Simulation summary

Crystal  System  Functional  Remark  Result
F on O's site in a stack of monoclinic ZrO2(010) between TiN(001) electrodes with 5.5 more O per nm²  2.0 Å from the electrode's outer plane at interface 1, at a site bonded to 1 Ti + 2 Zr, 9.2×10¹³ per cm²  LAK  one site in one model; not checked against measurements  formation energy with the electron reservoir at the electrode Fermi level and F₂ and O₂ molecules as the atomic reservoirs -0.87 eV
an O vacancy in a stack of monoclinic HfO2(010) between Mo(110) electrodes  6.2 Å from the electrode's outer plane at interface 1, in the monoclinic HfO2, at a site bonded to 3 Hf, 9.4×10¹³ per cm²  LAK  one site in one model; only metastable here; not checked against measurements  defect formation energy at the electrode Fermi level, referenced to O₂ molecules 6.65 eV; E_scav(O), this site → interstitial in the electrode interior (negative = exothermic) 6.04 eV; ΔE(O: this site → nearer interface), negative if favorable 2.01 eV
Cl on O's site in a stack of orthorhombic Hf0.5Zr0.5O2 between W(001) electrodes with 6.0 more O per nm²  1.5 angstrom from the electrode's outer atomic plane at interface no. 1, bonding partners 1 W and 2 Zr, 7.5×10¹³ per square centimetre  LAK  one site in one model; the defect moves or rebonds away from this site; far spins add noise; not checked against measurements  formation energy with the electron reservoir at the electrode Fermi level and Cl₂ and O₂ molecules as the atomic reservoirs 3.90 eV
substitutional Al at the Si site in an amorphous SiO₂ stack between Ru(0001) electrodes with 1.1 extra O/nm²  2.6 Å from the outer electrode plane, interface 1, nearest neighbours 4 O, 10.5×10¹³ per cm²  LAK  one site in one model; not checked against measurements  formation energy at the electrode's Fermi level (against fcc Al and Si) -0.57 eV
O vacancy in a TiN(111)/orthorhombic Hf₀.₅Zr₀.₅O₂/TiN(111) stack with 5.6 extra O atoms per nm²  in o-Hf₀.₅Zr₀.₅O₂, 3.8 Å from the electrode surface plane at interface 2, 1 Hf + 2 Zr site coordination, areal density 6.3×10¹³ cm⁻²  DFT-r2SCAN  one site in one model; not checked against measurements  defect formation energy at the electrode Fermi level, referenced to O₂ molecules 6.10 eV; E_scav(O), this site → interstitial in the electrode interior (negative = exothermic) 7.23 eV; energy cost of moving oxygen from this site into an existing nitrogen vacancy in the electrode (negative when favourable) 1.17 eV; ΔE(O: this site → nearer interface), negative if favorable 2.27 eV
interstitial O in a stack of amorphous Ta₂O₅ sandwiched between TiN(001) electrodes  embedded 2.2 Å in the electrode at interface 1, 8.6×10¹³ cm⁻²  LAK  one site in one model; the defect moves or rebonds away from this site; not checked against measurements  defect formation energy at the electrode Fermi level, referenced to O₂ molecules 0.55 eV
O vacancy (V_O) in an MIM stack of amorphous Al₂O₃ with W(110) electrodes  1.4 angstrom from the electrode's outer atomic plane at interface no. 1, bonding partners 1 Al and 3 W, 8.8×10¹³ per square centimetre  DFT-r2SCAN  one site in one model; not checked against measurements  defect formation energy at the electrode Fermi level, referenced to O₂ molecules 4.50 eV; E_scav(O), this site → interstitial in the electrode interior (negative = exothermic) 4.80 eV
Mg on Hf's site in a stack of monoclinic HfO2(010) between TiN(001) electrodes with 3.7 more O per nm²  3.2 Å from the electrode's outer plane at interface 1, in the monoclinic HfO2, at a site bonded to 6 O, 9.4×10¹³ per cm²  LAK  one site in one model; not checked against measurements  formation energy at the electrode's Fermi level (against hcp Mg and hcp Hf) 1.77 eV
interstitial H in a stack of amorphous HfO₂ sandwiched between Ti₃AlC(001) electrodes  embedded 4.0 Å in the electrode at interface 1, 7.2×10¹³ cm⁻²  DFT-HSE06  one site in one model; run without spin; not checked against measurements  defect formation energy at the electrode Fermi level, referenced to H₂ molecules -0.04 eV
oxygen vacancy defect in an amorphous Al₂O₃ capacitor with top and bottom TaN(001) electrodes and 4.8 more oxygen atoms per nm²  distance to the outermost electrode plane 3.7 Å, interface 2, in am-Al₂O₃, coordination 3 Al, sheet density 8.0×10¹³ cm⁻²  LAK  one site in one model; includes a wider rearrangement of the stack; not checked against measurements  defect formation energy at the electrode Fermi level, referenced to O₂ molecules 6.40 eV; E_scav(O), this site → interstitial in the electrode interior (negative = exothermic) 4.94 eV; ΔE(O: this site → nearer interface), negative if favorable 3.27 eV
interstitial hydrogen in a stack of amorphous HfO₂ sandwiched between Ru(0001) electrodes  embedded 3.2 Å in the electrode at interface 1, 10.5×10¹³ cm⁻²  DFT-r2SCAN  one site in one model; not checked against measurements  defect formation energy at the electrode Fermi level, referenced to H₂ molecules 0.26 eV
oxygen vacancy defect in an amorphous HfO₂ capacitor with top and bottom TaN(001) electrodes and 4.8 more oxygen atoms per nm²  2.0 angstrom from the electrode's outer atomic plane at interface no. 1, bonding partners 2 Hf and 1 Ta, 8.0×10¹³ per square centimetre  DFT-HSE06  one site in one model; includes another atom's leaving its site; only metastable here; not checked against measurements  defect formation energy at the electrode Fermi level, referenced to O₂ molecules 4.65 eV; energy cost of moving oxygen from this site into an existing nitrogen vacancy in the electrode (negative when favourable) 3.11 eV; ΔE(O: this site → nearer interface), negative if favorable 1.45 eV
Al on Hf's site in a stack of monoclinic HfO₂(001) between TaC(001) electrodes  2.2 angstrom from the electrode's outer atomic plane at interface no. 1, bonding partners 1 C and 5 O, 7.5×10¹³ per square centimetre  DFT-HSE06  one site in one model; a hybrid's energy for a metal is a doubtful reference; not checked against measurements  E_form at the electrode's EF, chemical potentials from fcc Al and hcp Hf 1.39 eV
oxygen vacancy defect in an amorphous Al₂O₃ capacitor with top and bottom TiN(001) electrodes and 5.2 more oxygen atoms per nm²  distance to the outermost electrode plane 9.3 Å, interface 2, in am-Al₂O₃, coordination 4 Al, sheet density 8.6×10¹³ cm⁻²  LAK  one site in one model; includes a wider rearrangement of the stack; a lone defect's would differ; not checked against measurements  defect formation energy at the electrode Fermi level, referenced to O₂ molecules 4.08 eV; E_scav(O), this site → interstitial in the electrode interior (negative = exothermic) 5.79 eV; energy cost of moving oxygen from this site into an existing nitrogen vacancy in the electrode (negative when favourable) -0.66 eV
substitutional Si at the Al site in an amorphous Al₂O₃ stack between Mo(110) electrodes with 6.2 extra O/nm²  2.9 Å from the outer electrode plane, interface 1, nearest neighbours 5 O, 8.9×10¹³ per cm²  DFT-r2SCAN  one site in one model; includes another atom's leaving its site; includes a wider rearrangement of the stack; not checked against measurements  formation energy at the electrode's Fermi level (against Si and fcc Al) 0.56 eV
O_N in the TaN(001)/a-SiO₂/TaN(001) stack with 4.0 excess O per nm²  in the electrode, 3.5 Å from interface 2, coordinated by 6 Ta, 8.0×10¹³ cm⁻²  DFT-HSE06  one site in one model; the defect moves or rebonds away from this site; not checked against measurements  formation energy with the electron reservoir at the electrode Fermi level and O₂ and N₂ molecules as the atomic reservoirs -1.16 eV
N substituting for O in a stack of amorphous SiO₂ sandwiched between W(110) electrodes, with 1.8 nm⁻² of excess O  1.3 angstrom from the electrode's outer atomic plane at interface no. 1, bonding partners 1 Si and 2 W, 8.8×10¹³ per square centimetre  LAK  one site in one model; not checked against measurements  formation energy with the electron reservoir at the electrode Fermi level and N₂ and O₂ molecules as the atomic reservoirs 2.15 eV
O vacancy (V_O) in an MIM stack of amorphous ZrO₂ with Pt(111) electrodes  2.1 angstrom from the electrode's outer atomic plane at interface no. 1, bonding partners 1 Pt and 3 Zr, 9.9×10¹³ per square centimetre  DFT-r2SCAN  one site in one model; includes a wider rearrangement of the stack; not checked against measurements  defect formation energy at the electrode Fermi level, referenced to O₂ molecules 2.01 eV; E_scav(O), this site → interstitial in the electrode interior (negative = exothermic) 2.92 eV; ΔE(O: this site → nearer interface), negative if favorable 0.49 eV
N_i in a supercell of m-HfO₂(010) between Pt(111) electrode slabs  interface 1, 1.2 Å from the electrode's surface plane, 9.4×10¹³ /cm²  DFT-r2SCAN  one site in one model; not checked against measurements  defect formation energy at the electrode Fermi level, referenced to N₂ molecules 0.29 eV
O vacancy (V_O) in an MIM stack of amorphous SiO₂ with Pt(111) electrodes  distance to the outermost electrode plane 5.8 Å, interface 1, in am-SiO₂, coordination 2 Si, sheet density 9.9×10¹³ cm⁻²  DFT-r2SCAN  one site in one model; includes a wider rearrangement of the stack; not checked against measurements  defect formation energy at the electrode Fermi level, referenced to O₂ molecules 5.39 eV; E_scav(O), this site → interstitial in the electrode interior (negative = exothermic) 6.15 eV; ΔE(O: this site → nearer interface), negative if favorable 3.70 eV
F at the position of one O atom in amorphous Al₂O₃ between Pt(111) electrodes  2.5 angstrom from the electrode's outer atomic plane at interface no. 1, bonding partners 2 Al and 1 Pt, 9.9×10¹³ per square centimetre  DFT-PBEsol  one site in one model; not checked against measurements  formation energy with the electron reservoir at the electrode Fermi level and F₂ and O₂ molecules as the atomic reservoirs -0.82 eV
O vacancy in a stack of monoclinic HfO₂(010) sandwiched between W(110) electrodes, with an excess of 5.6 O per nm²  1.9 angstrom from the electrode's outer atomic plane at interface no. 2, bonding partners 2 Hf and 1 W, 9.4×10¹³ per square centimetre  DFT-HSE06  one site in one model; not checked against measurements  defect formation energy at the electrode Fermi level, referenced to O₂ molecules 4.27 eV; E_scav(O), this site → interstitial in the electrode interior (negative = exothermic) 4.83 eV; ΔE(O: this site → nearer interface), negative if favorable 0.61 eV
interstitial H in a stack of amorphous HfO2 and amorphous SiO2 between TiN(001) electrodes with 1.7 more O per nm²  10.4 Å from the electrode's outer plane at interface 2 (with the amorphous SiO2) and 0.5 Å from the boundary between the oxides, in the amorphous SiO2, 8.6×10¹³ per cm²  LAK  one site in one model; includes a wider rearrangement of the stack; only one void was searched; not checked against measurements  defect formation energy at the electrode Fermi level, referenced to H₂ molecules 0.27 eV